With r²SCAN+rVV10, we obtain for the reaction O(surface) + H2S(g) → S(surface) + H2O(g) on initially bare α-Al2O3(1-102), after replacing 6.6 O per nm² by S (surface area of 1.22 nm² per cell) (remark: not checked against measurements; a rebuilt layer, which a real surface needn't reach) a cumulative average reaction energy up to this coverage, starting from zero of 0.77 eV and a mean ΔE_rxn from 4.1 nm⁻² up to this coverage of 0.87 eV.
With HSE06, we obtain for La_Be in bromellite (BeO) (in the q = +1 charge state) an on-site force constant of La along the softest direction of 26.2 eV/Å², a La self-force constant in the principal direction of intermediate stiffness of 26.2 eV/Å² and an on-site force constant of La along the stiffest direction of 31.7 eV/Å².
Calculations on acetylacetonate release Ir(C2H4)2(acac)* → Ir(C2H4)2* + acac* on iridium (100) (acac: acetylacetonate) with RPBE//rev-vdW-DF2 (remark: it probably has a faster way to split; DFT didn't follow the whole path) yield an activation energy from the adsorbed reactant of 0.21 eV and an E_TS − E(gas-phase reactant) of -0.46 eV.
Calculations on the H_i-Se_Si complex in Si (charge 0, spin 1/2, about C3v symmetry, nucleus: H with 1 Si at 1.53 Å, part of the defect, 5.96 Å from the atom with the most spin) with HSE06 (remark: the cell is far too small for this state) yield a ¹H HFC A_xx (principal value of smallest magnitude) of 8.87 MHz, a median-magnitude eigenvalue of A(¹H) of 8.87 MHz and a ¹H HFC A_zz (principal value of largest magnitude) of 9.12 MHz.
With rev-vdW-DF2, we obtain for an ordered monolayer of the alkyne C12H5F17 (Ge-H* + R-C≡CH → Ge-CH=CHR*, R = 1H,1H,2H,2H-perfluorodecyl) on H-terminated Ge(111) (one H per surface Ge atom) (molecular coverage 2.41 nm⁻², 1 per periodic cell) (remark: not checked against measurements) a ΔE_rxn per molecule (vs uncoated surface + gas, negative if favourable) of -2.41 eV and a reaction energy per unit area relative to the uncoated surface and gas-phase molecules (negative = favorable) of -5.8 eV/nm².
With binary-encounter-Bethe (BEB) theory on G0W0 levels//ωB97X-D3(BJ), we obtain for gaseous TeOCl2 (name: dichlorooxotellurium) (remark: not checked against measurements) a total electron-impact ionization cross section at 100 eV of 12.2 Å², a total electron-impact ionization cross section at 200 eV of 9.53 Å², a total electron-impact ionization cross section at 500 eV of 5.51 Å² and a total electron-impact ionization cross section at 1000 eV of 3.32 Å².
With transition-state theory on r²SCAN+rVV10, we obtain for the ligand transfer F* + SnCl4 → Cl* + SnFCl3, which hands Cl to a top Si atom (originally bonded to 3 O and 1 F) on amorphous SiO2 with 4.1 F per nm² (1.45 nm² cell) (remark: this method missed its lab check on barriers; one patch of a glass that a learned potential made; the surface is metastable, as it has a lower form) a log10 of the reaction rate per free site (s⁻¹) from the gas at 1 Torr and 150 °C of -11.8, a log10 of the reaction rate per free site (s⁻¹) from the gas at 1 Torr and 250 °C of -9.5, a log10 of the reaction rate per free site (s⁻¹) from the gas at 1 Torr and 350 °C of -7.9, a common logarithm of the elementary-step rate constant in s⁻¹ at 150 °C, referenced to the adsorbed state of -6.7, a common logarithm of the elementary-step rate constant in s⁻¹ at 250 °C, referenced to the adsorbed state of -3.2 and a common logarithm of the elementary-step rate constant in s⁻¹ at 350 °C, referenced to the adsorbed state of -0.9.
Calculations on the reaction O-H* + ZnEt2 → O-ZnEt* + C2H6 (first ligand exchange) on hydroxylated bixbyite Y2O3(111), with 3.1 bridging OH per nm² (1.94 nm² cell) with rev-vdW-DF2//r²SCAN+rVV10 (remark: not checked against measurements) yield an E_ads before reaction (negative = bound) of -1.04 eV, an energy change on going from the separated reactants to the separated products of -1.08 eV, a pre-desorption reaction energy, from separated reactants to adsorbed products of -1.24 eV and an E_des of the gaseous product of 0.16 eV.
Calculations on a Zn atom (bonded to 4 O at 1.93 to 2.05 Å) in amorphous In-Zn mixed oxide with a molar In-to-Zn ratio of 5:1 (defect-free, melt-quenched sample 3) with HSE06 on r²SCAN geometries (remark: such values missed their lab check; a learned potential made the glass) yield a ⁶⁷Zn quadrupolar coupling constant C_Q of 21.6 MHz.
With HSE06 on r²SCAN geometries, we obtain for an O atom (bonded to 3 In and 1 Zn; 2.40 Å from the defect) at interstitial H (charge +1; as a hydroxyl; nearest metals In at 2.6 Å, In at 2.7 Å, In at 2.7 Å, In at 2.8 Å and In at 2.9 Å) in amorphous In-Zn mixed oxide with a molar In-to-Zn ratio of 1:1 (remark: such values missed their lab check; a learned potential made the glass) a C_Q (e²qQ/h) of ¹⁷O of -2.14 MHz.
Calculations on thermal ALD of W on W(110) from W((CH3)3CN)2(N(CH3)2)2, then AlH3(N(CH3)3) (doses: 10 Pa for 2 s then 100 Pa for 10 s, with 5 s purges) with a mean-field microkinetic model on rev-vdW-DF2 (worse than guessing on published processes) (remark: this model missed its lab check; the model has no sink for the precursor's carbon, so any that stays limits growth; the cycles deposit an excess of the co-reactant's metal, with solid AlN favoured; the co-reactant alone keeps depositing its own metal; not yet steady) yield a net growth per cycle (GPC) of W at 300 °C of 0.00 atoms/nm².
With PBE0-D3(BJ)/SMD//B3LYP-D4, we obtain for the oxidative attack of aqueous H2O2, together with NH3, on the Ge–Si bond of the SiGe model cluster Ge(OH)3-SiH3 (1 mol dm⁻³ preassociated etchant, 3 further water molecules treated explicitly, oxidation in more than one elementary step) (remark: this method missed its lab check) a G(reactant complex) − G(separated reactants) at 25 °C of 15.7 kJ/mol, an activation free energy from the separated reactants to the first transition state (Si–O bond formation) at 25 °C of 41.9 kJ/mol, a Gibbs energy at 25 °C of intermediate 1 (bond not yet cleaved) with respect to the infinitely separated reactants of 28.8 kJ/mol, a ΔG(separated reactants → intermediate 2) at 25 °C (bond cleavage with no replacement) of -13.8 kJ/mol, a Gibbs energy of the third transition state relative to the separated reactants (Ge-O forms, O-O breaks and 2 H transfers, 25 °C) of 29.0 kJ/mol and a ΔG of the product complex vs. separated reactants (25 °C) of -414.9 kJ/mol.
With HSE06-D3(BJ)//r²SCAN+rVV10, we obtain for the reaction BH2* → BH* + H* (decomposition of an adsorbed fragment; the group's H moves to a surface Si atom that is bonded to its site) at the two atoms of one dimer (Si-BH2 and bare Si) on otherwise H-covered 3C-SiC(001)-2×1 (1.52 nm² cell) (remark: not checked against measurements; other bonds change too; the surface rearranged as it relaxed) a reaction energy of -0.09 eV.
With r²SCAN+rVV10, we obtain for a single Zr adatom at an A step (with a square microfacet) of Ti(0001) (remark: this method missed its lab check on metal adatoms) a step-foot adsorption energy, E_ads = E(slab+atom) − E(slab) − E(atom) of -5.807 eV.
Calculations on the band of the O-H stretch of OH bonded to three Ti (one mode per cell) at the reacting site before the step O-H* + SiMe3(NMe2) → O-SiMe3* + HNMe2 on TiN(111), with a full layer of O in the places of the next N, and H on one O in three (0.9 nm² cell) with r²SCAN+rVV10 (remark: an idealized termination) yield a mean length of the bonds involved in the stretch of 0.963 Å and a Cartesian interatomic force constant along the bond of 49.0 eV/Å².
With BEEF-vdW on rev-vdW-DF2 geometries, we obtain for an ordered monolayer of the phosphonic acid C10H6F17O3P (R-PO(OH)2 → RPO3H* + ½ H2, R = 1H,1H,2H,2H-perfluorodecyl) on clean Al(111) (molecular coverage 2.42 nm⁻², 1 per periodic cell) (remark: not checked against measurements) a work function of the surface without the monolayer of 4.29 eV.
With HSEsol, we obtain for the Ta_Sn-Al_Sn complex in rutile SnO2 (lowest-energy configuration for each charge state) (remark: the supercell may bias an open shell's anisotropy; not checked against measurements) a minimum principal component of the elastic dipole tensor, charge state +1, Fermi level at the valence band maximum (positive for expansion) of -17.0 eV, an elastic dipole tensor, middle principal component, q = +1, E_F at VBM, positive if the defect expands the lattice of -16.7 eV and a P_1 in the +1 charge state for E_F = E_v (elastic dipole principal values ordered P_1 ≥ P_2 ≥ P_3, positive for dilatation of the crystal) of -4.7 eV.
Calculations on B_i in MgZn7Se8 in No. 216 (atomically ordered alloy) with HSE06 yield a B–Zn nearest-neighbour bond length for charge +1 of 1.94 Å, a B–Se nearest-neighbour bond length for charge 0 of 1.86 Å and a B–Se nearest-neighbour bond length for charge -1 of 1.94 Å.
With PBEsol, we obtain for the band of the antisymmetric Si-Cl stretch of Cl bonded to Si (one mode per cell) at the reacting site after the step SiCl4 → SiCl3* + Cl* on bare m-HfO2(-111) (in-plane cell area of 1.3 nm²) (remark: not checked against measurements; the product may have lower forms) an IR intensity per cell with the field normal to the surface of 6.2 km/mol.
With LDA, we obtain for ZrO2 (polar orthorhombic, No. 29) doped with Ga and V on 3.12% and 3.12% of the cation sites respectively (0 GPa, Zr30GaVO64 quasirandom supercell, single configuration) (remark: not checked against measurements) a calculated band gap (counting any defect levels) of 1.72 eV.
Calculations on zinc blende ZnO co-doped with 8.33% Na and 8.33% Sc on the cation sites (0 GPa, Zn40Na4Sc4O48 quasirandom supercell, single configuration) with PBEsol (remark: not checked against measurements) yield a unit-cell parameter a of 4.601 Å.
With LAK on r²SCAN geometries, we obtain for an In atom (with a share of the trapped electrons; neighbours O at 2.07, 2.07, 2.23 and 2.47 Å; nearest metal In at 2.84 Å; 1.63 Å from the defect) at an O vacancy with one H 2.1 Å away (charge -1; as H on metal; the missing O was bonded to 3 In; the metals nearest to the vacant site are In at 1.6 Å, In at 1.8 Å, In at 2.1 Å, In at 3.6 Å and In at 3.8 Å) in amorphous In2O3 (remark: such values missed their lab check, which had only other elements; a learned potential made the glass; it may ionize in a larger cell; metals trap two of the electrons, and in HSE06 such forms are almost never as stable as charge +1) a ¹¹⁵In C_Q of 257 MHz and an asymmetry parameter η of the electric field gradient tensor of 0.47.
With r²SCAN+rVV10, we obtain for wurtzite GaN with Be on 4.17% of the cation sites and Si on 4.17% of the cation sites (stress-free, one quasi-random Ga44Be2Si2N48 cell, uniform polarization reversal through the layered hexagonal structure) a mean anion–cation relative displacement of 1.265 Å and a path-averaged dynamical charge of the anion of -2.97 e.
Calculations on the gas-phase dissociative ionization e⁻ + ZrCl(NMe2) → ZrCl + NMe2⁺ (rearranged) + 2 e⁻ with B2GP-PLYP-D3(BJ)//ωB97X-D3(BJ) (remark: not checked against measurements; a ground state's spin is unsure) yield a thermochemical reaction threshold ΔE(0 K) of 9.92 eV.
Calculations on the arsenic vacancy (V_As) close to the interface of indium-terminated InAs(001) with Al2O3 (5.1 Å from interface 1 toward the InAs bulk, top cation-terminated (001) InAs/Al2O3 boundary, bonds to 4 In) with HISS (remark: one site in one model; one charge is only metastable; the same calculation in HSE06 missed its lab check) yield a (+1/0) charge transition level above the VBM of InAs of 0.95 eV, a (+1/-1) charge transition level above the VBM of InAs of 0.86 eV, a (0/-1) charge transition level above the VBM of InAs of 0.77 eV and a (-1/-2) charge transition level above the VBM of InAs of 1.36 eV.
Calculations on H-covered GaAs(110) at a coverage of 11.8 H atoms/nm², starting from the clean surface (surface area of 1.35 nm² per cell) with HSE06//r²SCAN+rVV10 (remark: a rebuilt layer, which a real surface needn't reach; r2SCAN+rVV10 missed its lab check on level shifts) yield an energy of the highest occupied electronic state in the slab's upper half, with the vacuum level at zero of -5.63 eV and a conduction band minimum of the slab's upper half relative to vacuum of -3.30 eV.
Calculations on SiH3SiHSiH3* dissociation into SiH3SiH* + SiH3* on the silicon-terminated (210) surface of HfSi (b < c < a setting) with harmonic transition-state theory on r²SCAN+rVV10//rev-vdW-DF2 (remark: the same calculation in rev-vdW-DF2 missed its lab check on barriers; an adsorbate has partly split) yield a log10 of the reverse rate constant in s⁻¹ at 300 °C, per site at unit coverages of 6.8.
With r²SCAN+rVV10, we obtain for the reaction O-H* + GaMe2Cl → O-GaMeCl* + CH4 (first ligand exchange) on hydroxylated β-Ga2O3(010) with 5.8 terminal and 5.8 bridging OH/nm² (A = 1.37 nm² per surface cell) a Ga-O bond length of the newly formed bond in the product of 1.91 Å.
Calculations on one Ar atom in glassy GeO2 (at one cell's bottleneck, in a ring of 11 Ge and 11 O atoms, centred 1.79 Å from the nearest atom of the undisturbed glass, closest contact Ar to O 2.65 Å) with r²SCAN on r²SCAN+rVV10 geometries (remark: not checked against measurements; a learned potential made the glass) yield a permeation energy barrier ΔE_perm (top of the easiest pathway through the glass, with the free gas as zero) of 1.82 eV and a migration energy E_m (deepest site to the peak of the lowest-barrier path across the glass) of 1.81 eV.
Calculations on a rutile cell of 8 TiO2 formula units with 2 Ti replaced with Sc and 1 O atom removed (lowest arrangement found, (110) film clamped to the lattice of RuO2, space group Imm2, the ideal rutile cell's axes a ≤ b) with PBEsol (remark: not checked against measurements; for one orientation of the dopants; the film keeps a shear from its dopants' order; undoped rutile TiO2 comes out much too soft; includes local shifts around the defects) yield a polarization P from ionic displacements and formal charges of 12.9 μC cm⁻².
With r²SCAN, we obtain for the F_O-Al_La complex in hexagonal La2O3 in No. 164 (q = +1, O site (6 × La, 2.73 Å)) (remark: such values missed their lab check, which had only other elements) an average change in lanthanum 3d binding energy from its perfect-crystal value for 2 atoms 2.9 Å from the defect center (initial-state approximation) of 0.37 eV, an average change in lanthanum 3d binding energy from its perfect-crystal value for 2 atoms 3.3 Å from the defect center (initial-state approximation) of 0.17 eV, a lanthanum 3d initial-state core-level shift (CLS) in binding energy with respect to the pristine crystal, for the one atom with the lower value among 2 inequivalent types 4.1 Å from the center of the defect of 0.13 eV, an initial-state chemical shift of the lanthanum 3d binding energy, referenced to the perfect lattice, for the atom with the higher value of 2 distinct kinds lying 4.1 Å from the centre of the defect of 0.22 eV, a La 3d XPS binding energy shift from the pristine host (initial-state approximation, one atom 4.3 Å away from the defect center) of 0.08 eV and an average change in lanthanum 3d binding energy from its perfect-crystal value for 2 atoms 5.0 Å from the defect center (initial-state approximation) of 0.27 eV.
With r²SCAN, we obtain for the Sc_Al-Li_Al complex in AlN (charge -2, atom: N with 2 Al at 1.80 Å, 1 Sc at 1.96 Å and 1 Li at 2.05 Å, 2.0 Å from the defect) a ground-state q_Bader(N) of -2.15 e and a defect-induced change in the Bader charge on nitrogen of 0.25 e.